{"formula": "NbV5", "sg": "Cmmm, orthorhombic", "xc": "MACE-MPA-0 (machine-learned potential)", "enthalpy of formation [eV atom⁻¹]": 0.03}
{"formula": "La4SbAs2Te", "sg": "P2/m, monoclinic", "xc": "DFT-PBEsol", "enthalpy of formation [eV atom⁻¹]": -1.52}
{"formula": "CsCd4Bi3", "sg": "P4/mmm", "xc": "hybrid DFT (HSE06)", "remark": "doubtful: it includes the strain energy of another functional's geometry", "enthalpy of formation [eV atom⁻¹]": -0.19}
{"formula": "Au4Cu3", "sg": "I4/mmm", "xc": "hybrid DFT (HSE06)", "remark": "doubtful: it relaxed to a cell whose proportions differ from the given one's by over 8%", "enthalpy of formation [eV atom⁻¹]": -0.05}
{"formula": "CaCuBi", "sg": "F-43m, cubic", "xc": "DFT (r2SCAN)", "enthalpy of formation [eV atom⁻¹]": -0.56}
{"formula": "Co3CuSe4S4", "sg": "C2/m, monoclinic", "xc": "rVV10", "enthalpy of formation [eV atom⁻¹]": -0.30}
{"formula": "ZrAgZn", "sg": "P-62m, hexagonal", "xc": "DFT-PBEsol", "enthalpy of formation [eV atom⁻¹]": -0.12}
{"formula": "LaAl2Si2", "sg": "P-3m1, trigonal", "xc": "DFT (r2SCAN)", "enthalpy of formation [eV atom⁻¹]": -0.47}
{"formula": "In8Bi2AsP3", "sg": "Pm, monoclinic", "xc": "SCAN+rVV10", "remark": "doubtful: it includes the strain energy of another functional's geometry", "enthalpy of formation [eV atom⁻¹]": -0.07}
{"formula": "Sn2PtSe6", "sg": "P-3m1, trigonal", "xc": "BEEF-vdW", "enthalpy of formation [eV atom⁻¹]": -0.33}
{"formula": "Au2N2C2SO", "sg": "Pm", "xc": "HSE06+D3(BJ)", "remark": "doubtful: it includes the strain energy of another functional's geometry", "enthalpy of formation [eV atom⁻¹]": 0.19}
{"formula": "RbKHgSb", "sg": "F-43m, cubic", "xc": "PET-OMAD-S (machine-learned potential)", "enthalpy of formation [eV atom⁻¹]": -0.27}
{"formula": "VSi2 (vanadium disilicide)", "sg": "Pnma, orthorhombic", "xc": "hybrid DFT (HSE06)", "remark": "doubtful: it includes the strain energy of another functional's geometry", "enthalpy of formation [eV atom⁻¹]": -0.37, "measured": "VSi2 (P6222): formation enthalpy = -30 kcal/mol (298 K)"}
{"formula": "TaWRuNi5", "sg": "Amm2, orthorhombic", "xc": "hybrid DFT (HSE06)", "enthalpy of formation [eV atom⁻¹]": -0.13}
{"formula": "Sr3Hg2P4", "sg": "C2/m", "xc": "DFT (LDA)", "remark": "doubtful: it includes the strain energy of another functional's geometry", "enthalpy of formation [eV atom⁻¹]": -0.80}
{"formula": "Pb2CdSn2S5", "sg": "R-3m, rhombohedral", "xc": "SCAN+rVV10", "remark": "doubtful: it includes the strain energy of another functional's geometry", "enthalpy of formation [eV atom⁻¹]": -0.55}
{"formula": "C6H2Cl4", "sg": "P2_1/c, monoclinic", "xc": "PET-MAD-S 1.6+D3(BJ) (machine-learned potential)", "remark": "doubtful: it relaxed to a cell whose proportions differ from the given one's by over 8%", "enthalpy of formation [eV atom⁻¹]": -0.14}
{"formula": "Lu2GeBr2", "sg": "P-3m1, trigonal", "xc": "rev-vdW-DF2", "enthalpy of formation [eV atom⁻¹]": -1.53}
{"formula": "Na2Hg2CaBi2", "sg": "R-3m, rhombohedral", "xc": "DFT (r2SCAN)", "enthalpy of formation [eV atom⁻¹]": -0.40}
{"formula": "HfTaS2Se2", "sg": "C2/m, monoclinic", "xc": "RPA@r²SCAN", "enthalpy of formation [eV atom⁻¹]": -1.30}
{"formula": "Ag5F4Cl", "sg": "I4/m, tetragonal", "xc": "DFT (r2SCAN)", "enthalpy of formation [eV atom⁻¹]": -1.05}
{"formula": "HSbTe2", "sg": "C2/m, monoclinic", "xc": "r²SCAN+D3(BJ)", "enthalpy of formation [eV atom⁻¹]": 0.03}
{"formula": "La2ZrSn2", "sg": "Immm, orthorhombic", "xc": "OFR2", "remark": "doubtful: it includes the strain energy of another functional's geometry", "enthalpy of formation [eV atom⁻¹]": -0.65}
{"formula": "Ga3AlNAs3", "sg": "P3m1, trigonal", "xc": "SevenNet-0 (machine-learned potential)", "enthalpy of formation [eV atom⁻¹]": -0.21}
{"formula": "CaAuAs", "sg": "I41md", "xc": "hybrid DFT (HSE06)", "remark": "doubtful: it includes the strain energy of another functional's geometry", "enthalpy of formation [eV atom⁻¹]": -0.86}
{"formula": "Mo2SnS3Se3", "sg": "P3m1", "xc": "LAK", "remark": "doubtful: it includes the strain energy of another functional's geometry", "enthalpy of formation [eV atom⁻¹]": -0.42}
{"formula": "BaTiO3", "sg": "I4/m", "xc": "DFT-PBEsol", "enthalpy of formation [eV atom⁻¹]": -3.02, "measured": "BaTiO3 (P4mm): formation enthalpy = -1659.8 kJ/mol (298 K)"}
{"formula": "HfPtMn", "sg": "I4mm", "xc": "hybrid DFT (HSE06)", "enthalpy of formation [eV atom⁻¹]": -0.70}
{"formula": "Ta3Hf2W3", "sg": "Immm, orthorhombic", "xc": "optB86b-vdW", "remark": "doubtful: it includes the strain energy of another functional's geometry", "enthalpy of formation [eV atom⁻¹]": 0.04}
{"formula": "BaLa2MnS5", "sg": "I4/mcm, tetragonal", "case": "ferromagnetic configuration", "xc": "SOGGA", "remark": "doubtful: it includes the strain energy of another functional's geometry", "enthalpy of formation [eV atom⁻¹]": -1.84}
{"formula": "HfCuSn", "sg": "P6_3/mmc, hexagonal", "xc": "DFT-PBEsol", "enthalpy of formation [eV atom⁻¹]": -0.34}
{"formula": "NbAg3", "sg": "Pm-3m", "xc": "SevenNet-0 (machine-learned potential)", "enthalpy of formation [eV atom⁻¹]": 0.34}